Simulation summary

1. AgAl (R-3m), (11-20) surface, 4.4 Å film: EAM (force field) surface energy per unit area 1.18 J/m²
2. monoclinic Sc4YN5 (C2/m, monoclinic), (100) slab, film thickness 14.1 Å: PET-OMat-S (machine-learned potential) surface energy per unit area 2.68 J/m²
3. α-GaN, (10-10) slab, film thickness 11.0 Å: Tersoff (force field) surface energy per unit area 1.83 J/m²
4. tetragonal LaScSi (I4/mmm, tetragonal), (100) slab, film thickness 6.5 Å: PBE surface energy per unit area 1.17 J/m²